* ZrNb₂WS₈ (P3m1, No. 156): r2SCAN+D3(BJ) (remark: doubtful: two programs disagree under rVV10) average DOS within approximately ±0.4 eV of the Fermi level 0.420 states/eV per atom
* Ca4Ir3RhAg2 (Cm): r2SCAN average DOS within approximately ±0.4 eV of the Fermi level 0.566 states/eV per atom, maximum zone-centre vibrational frequency of the computational cell 237.7 cm⁻¹, enthalpy of mixing ΔH_mix from the Immm end members Ca₂Rh₂Ag and Ca₂Ir₂Ag 8.179 meV atom⁻¹
* HfPd₂Al (P6₃/mmc, No. 194): TASK average DOS within approximately ±0.4 eV of the Fermi level 0.425 states/eV per atom
* Hf₂SnVSe₈ (P3m1, No. 156): rVV10 average DOS within approximately ±0.4 eV of the Fermi level 0.335 states/eV per atom, spin polarization around the Fermi energy 60.87 %, max. atomic spin moment m_s 1.416 μB